{"formula": "cubic Cu4InSn", "sg": "#216", "xc": "r2SCAN", "formation energy [eV per atom]": 0.04}
{"formula": "tetragonal Ru2PtPd", "sg": "#123", "case": "at the lattice parameters of Fe2PtPd", "xc": "r2SCAN", "mean distance to the nearest neighbour [Å]": 2.676, "mean distance from the Ru site to its 12 nearest neighbours [Å]": 2.693}
{"formula": "hexagonal VCrIr3Mn3", "sg": "#187", "xc": "SevenNet-l3i5 (machine-learned potential)", "volume [Å³ per atom]": 13.0}
{"formula": "rhombohedral Sr3VPO8", "sg": "#160", "case": "at 2.5 GPa", "xc": "HSE06", "calculated band gap [eV]": 5.68}
{"formula": "hcp Ag", "case": "+4.5% shear, axes [0001] and [11-20]", "xc": "HSE12s", "density of states within about 0.2 eV of the Fermi level [states/eV per atom]": 0.252, "mean Fermi velocity [10⁵ m/s]": 14.67, "energy relative to the unstrained cell [meV/atom]": 1.602, "shear stress [GPa]": 0.999}
{"formula": "Gd3ScO", "sg": "Pm-3m", "case": "+1.2% biaxial strain in the (001) plane", "xc": "HISS", "remark": "not the ground state", "magnetic moment [μB per atom]": 4.97}
{"formula": "tetragonal Ce3Ni2O6", "sg": "#139", "xc": "PBEsol+SOC", "magnetic moment [μB per atom]": 0.13}
{"formula": "orthorhombic In2AlAs2Bi", "sg": "#44", "xc": "PBEsol", "shear modulus (Hill average) [GPa]": 23.70, "Young's modulus (Hill average) [GPa]": 61.56, "Poisson's ratio (Hill average)": 0.299, "longitudinal speed of sound in a polycrystal [km/s]": 3.766, "transverse speed of sound in a polycrystal [km/s]": 2.017, "elastic Debye temperature [K]": 217.7}